Computed values

* *SiClI3 → *SiI3 + *Cl on the Co/Si-terminated CoSi(100) facet: RPBE//rev-vdW-DF2 (remark: not checked against measurements; an adsorbate has partly split) ΔE of reaction with adsorbates at infinite separation -0.33 eV
* α-aluminum(III) oxide (No. 167): RPBE//rev-vdW-DF2 (remark: not checked against measurements) heat of formation -2.77 eV/atom [measured: formation enthalpy -1675.7 kJ/mol (rhombohedral, 298 K)]